Task: estimate the PET-OMat-S (machine-learned potential) result for LuAl2Si2 (P-3m1).
Answer: volume 19.5 Å3/atom